r²SCAN gives an In atom (bonded to 5 O; 3.92 Å from the defect) at an O vacancy holding one H (charge +1; as H on metal; the missing O was bonded to 1 In and 2 Ga; nearest metals Ga at 1.7 Å, Ga at 2.2 Å, In at 2.3 Å, In at 3.0 Å and Zn at 3.4 Å) in amorphous indium gallium zinc oxide with an atomic ratio of In:Ga:Zn = 2:1:1 (remark: such values missed their lab check, which had only other elements; a learned potential made the glass) a C_Q (e²qQ/h) of ¹¹⁵In of -82 MHz and a quadrupole asymmetry parameter η of 0.47.
r2SCAN with HSE06 band edges predicts that a Ta interstitial defect (Ta_i) in cubic ordered Ga0.25Al0.75P (No. 215) (an ordered alloy) (remark: a lower state may be missing; spin-orbit coupling matters here, and is left out; less sure for a partly filled d or f shell; a charge may not be stable) has a (0/−) defect level above the top of the valence band of 2.28 eV and a (0/−) defect level below the bottom of the conduction band of 0.02 eV.
HSE06 on r2SCAN geometries gives an O atom (bonded to 3 In and 1 Zn; to 2 In and 1 Zn without the defect; 3.04 Å from the defect) at interstitial H (charge -1; as a hydroxyl; nearest metals Ga at 2.3 Å, In at 2.8 Å, In at 2.8 Å, In at 2.9 Å and Ga at 2.9 Å) in amorphous indium gallium zinc oxide with an atomic ratio of In:Ga:Zn = 2:3:1 (remark: such values missed their lab check; a learned potential made the glass; metals trap two of the electrons, and in HSE06 such forms are almost never as stable as charge +1; includes a lasting rearrangement of the glass) a ¹⁷O quadrupolar coupling constant C_Q of 2.20 MHz.
HSE06 gives the Lu-Lu pair (Lu_Hf–Lu_Hf) in m-hafnium oxide (charge -1, spin 1/2, about C1 symmetry, nucleus: Lu with 7 O at 2.15 to 2.32 Å, part of the defect, 2.3 Å from the atom with the most spin) (remark: this charge is never the stable one; the isotropic part lacks core polarization) a ¹⁷⁵Lu hyperfine eigenvalue with the smallest magnitude of -27.6 MHz, a principal ¹⁷⁵Lu hyperfine value (middle in size) of -29.0 MHz and a principal ¹⁷⁵Lu hyperfine value (largest in size) of -30.7 MHz.
r²SCAN predicts that the P-vacancy pair (P_Ge–V_O) in α-quartz germanium dioxide (charge -1, C1 symmetry, local vibrational mode: the 5th highest of 7, mostly of atoms other than the defect's P, in a phonon gap) has a fractional contribution of a nearby germanium atom to the kinetic energy of the mode (lesser of 2 such contributions) of 0.03.
PBE0-D3(BJ)/SMD//B3LYP-D4 predicts that water attack on the Si-O bond of Si(OH)2F-OH, assisted by H3PO4, in aqueous solution (3 further explicit waters, etchant at 1 mol/L, associative path) (remark: this method missed its lab check) has a largest free energy barrier at 25 °C measured from the reactants or any preceding minimum of 51.7 kJ/mol and a log10 of the reaction rate per bond in 1/s from the Eyring equation at 25 °C with 1 M etchant of 3.7.
RPBE//r2SCAN+rVV10 gives the ligand transfer F* + Ga(NMe2)3 → NMe2* + GaF(NMe2)2, which hands NMe2 to a top Si atom (originally bonded to 3 N and 1 F) on β-Si3N4(0001) at a coverage of 6.0 F nm⁻² plus 6.0 NH nm⁻² (1.50 nm² cell) (remark: r2SCAN+rVV10 missed its lab check on barriers) an energy barrier from the adsorbed state of 2.02 eV, a transition state energy with respect to the separated reactants of 2.52 eV, an ETS − E_products(ads) of 1.47 eV and an overall energy barrier, desorption included (largest energy rise from any state to any later state) of 2.52 eV.
r2SCAN+rVV10 predicts that rock salt Al0.75Sc0.25N with Zn on 8.33% of the cation sites and Ti on 8.33% of the cation sites (stress-free, one quasi-random Al28Sc12Ti4Zn4N48 cell) (remark: not checked against measurements) has a unit-cell dimension a of 4.208 angstrom.
(RPA+rSE)@PBEsol//r2SCAN+rVV10 gives the reaction HCl(g) → HCl(surface, split or whole) on rearranged form of hydroxylated tetragonal SrTiO3(001), SrO-ended, with OH that bridge two Sr and lattice OH, after adsorbing 3.3 HCl per nm² (1.21 nm² cell) (remark: not checked against measurements; a rebuilt layer, which a real surface needn't reach; rSE may overbind here) an average reaction energy from zero to this coverage of -1.77 eV.
r2SCAN ΔSCF on r2SCAN+rVV10 geometries gives an N atom (bonded to 3 H, and to Ga of the surface) of intact adsorbed NH3 on clean In0.5Ga0.5As(110) surface (coverage 0.69 per nm²) (remark: its lab check passed, but had no case like this; the alloy is an ordered stand-in) an EB(N 1s) (adsorbate-free surface E_vac = 0, calibrated to one experimental line) of 405.32 eV.
LAK on r2SCAN geometries gives InAlP2:Cd (P-4m2, [Cd] = 3.4×10²⁰ cm⁻³, 3.12% of In sites) (ordered alloy, periodic array of neutral dopants, at the undoped r2SCAN lattice, no spin-orbit coupling) (remark: the same calculation in HSE06 missed its lab check; the mass is rough, as the band is strongly mixed) an optical effective mass of holes m*_opt of 0.682 m0 and an unscreened plasma energy ħω_p of 0.830 eV.
optB88-vdW//rev-vdW-DF2 gives the SiI adsorbate on the Co/Si-terminated CoSi2(110) facet (remark: the same calculation in rev-vdW-DF2 missed its lab check) a ΔEf (vs. SiH4(g), HI(g), H2(g)) of -1.63 eV.
r2SCAN with semicore states predicts that the 24 Zn atoms in amorphous In-Ga-Zn oxide (In:Ga:Zn = 1:3:2) (defect-free, quenched sample 6) (remark: such values missed their lab check; a learned potential made the glass) has an overall mean magnitude of the ⁶⁷Zn NMR quadrupolar coupling C_Q of 22.9 MHz, a mean zinc-67 quadrupolar coupling magnitude C_Q for the 15 atoms with 4 oxygen nearest neighbours of 24.4 MHz and a mean zinc-67 quadrupolar coupling magnitude C_Q for the 9 atoms with 5 oxygen nearest neighbours of 20.4 MHz.
r2SCAN+rVV10 gives the band of the symmetric Si-Cl stretch of Cl bonded to Si (one mode per cell) at the reacting site after the step O-H* + SiCl4 → O-SiCl3* + HCl on amorphous SiO2 with 4.1 OH per nm² (1.5 nm² cell) (remark: such values missed their lab check in r2SCAN+rVV10; one small patch, and a learned potential made the glass; the product may have lower forms; less sure, as it couples to atoms that were held) a harmonic frequency ω of 453 cm⁻¹ and a harmonic wavenumber with deuterium substituted for hydrogen of 453 cm⁻¹.
HSE06//r2SCAN+rVV10 predicts that originally bare GaN(10-10) in which 2.0 N per nm² were replaced by 3 F apiece (0.99 nm² cell) has a valence band edge of the top half of the slab, referenced to the vacuum level of -8.90 eV and a conduction band edge of the slab's upper half on the absolute (vacuum) scale of -5.02 eV.
r2SCAN-D4/SMD//B3LYP-D4 predicts that Si–Si bond oxidation by H2O2 in the presence of NH3 in water (SiH(SiH3)F-SiH3 cluster model of Si) (3 further explicit waters, etchant at 1 mol/L, its parts already together, multistep oxidation) (remark: this method missed its lab check; the change with temperature is unreliable) has a decadic logarithm of the Eyring–Polanyi rate per bond in s⁻¹ at 80 °C with the pre-formed etchant complex at 1 mol dm⁻³ of 6.4.
rev-vdW-DF2 gives an ordered monolayer of the carboxylic acid C7H5F9O2 (R-COOH → RCOO* + ½ H2, R = 1H,1H,2H,2H-perfluorohexyl) on pristine Mo(110) (remark: not checked against measurements; a small difference, which magnifies errors; at one density or more, a carboxylate has bent over, and binds through its carbon too) a reaction energy ΔEr per molecule inserted into the monolayer (from 2.38 to 2.86 molecules/nm², negative if downhill) of -2.3 eV and a reaction energy ΔEr per molecule inserted into the monolayer (from 2.86 to 3.58 molecules/nm², negative if downhill) of -2.8 eV.
HSE06-D3(BJ)//r2SCAN+rVV10 gives the etch step *TiCl + HCl(g) → *TiCl-Cl + H (on 1 O) (HCl splitting its H-Cl bond; once the site has reacted with 1 HCl) on adsorbate-free rutile-type TiO2(110) (1.15 nm² cell) (remark: not checked against measurements; other bonds change too; sensitive to the slab's thickness) a product energy with respect to the separated reactants of -1.34 eV.
HSE06 gives interstitial H near the interfaces of the Si(001)/SiO2/ZrO2 stack (1.3 Å into the amorphous SiO2 from interface 1, the upper (001) face of Si against SiO2, bonded to 1 O at charge +1, bonded to 1 Si at charge -1) (remark: one site in one model; its rebonding leaves an atom further out short of a bond; this method missed its lab check) a one third of the trace of the 29Si hyperfine tensor A, atom with the most spin, charge state 0 of -225.2 MHz.
r2SCAN+rVV10 predicts that t-Hf0.75Zr0.25O2:Gd (P42/nmc) with 6.25% Gd on the cation sublattice and 1.56% charge-compensating V_O on the O sublattice (stress-free, one quasi-random Hf23Zr7Gd2O63 cell) has a cell volume divided by the number of cation sites of 33.36 Å3.
r2SCAN with HSE06 band edges predicts that a Bi substitutional on Mg (Bi_Mg) in sellaite (magnesium fluoride) (in the growth that favours it most, with chemical potentials relative to the elements of 0 eV for Bi and -4.55 eV for Mg) (remark: the defect may not keep this charge in a larger cell; an unsure finite-size correction; not checked against measurements) has a defect formation energy at the valence band maximum (q = +3) of -3.65 eV and a defect formation energy at the valence band maximum (q = -4) of 39.52 eV.
HSE06 on r2SCAN+rVV10 geometries predicts that polar orthorhombic (Pca21) Hf0.5Zr0.5O2 with Gd on 12.5% of the cation sites and compensating vacancies on 3.12% of the O sites (clamped to the polar phase's (111) plane at -2% biaxial strain, in its own lowest orientation, one quasi-random Hf14Zr14Gd4O62 cell) (remark: not checked against measurements; 4f levels left out) has a calculated band gap Eg (counting any defect levels) of 5.3 eV.
r2SCAN+rVV10//rev-vdW-DF2 gives the reaction 5 MoOCl4(g) + 13/2 Si2H6(g) → Mo5Si3(s) + 5 SiCl4(g) + 5 SiO(g) + 39/2 H2(g) (remark: this method missed its lab check, putting depositions too far uphill) a reaction energy (electronic) of -9.05 eV, a Gibbs reaction energy at 200 °C, all gases at 1 bar each of -19.19 eV, a Gibbs reaction energy at 300 °C, all gases at 1 bar each of -21.10 eV and a Gibbs reaction energy at 400 °C, all gases at 1 bar each of -23.03 eV.
r2SCAN+rVV10 on rescaled rev-vdW-DF2 geometries predicts that substitutional Ir on one Si site 2.5 Å below the Si-terminated (112) surface of tetragonal WSi2 (remark: the same calculation in rev-vdW-DF2 missed its lab check on pure metals) has an Ir-for-Si substitution energy vs. solid iridium and silicon of 1.71 eV and an energy change on moving the impurity to this site from an equivalent site 4.4 Å below the surface of -0.84 eV.